When monoclinic Sn2Si4GeC (Pm) (+3.38% [001]/[010] shear strain) is calculated with HSE, the calculated electronic band gap is 0.00 eV. When Mo2Y2O7 pyrochlore is calculated with HSE, the calculated electronic band gap is 0.00 eV.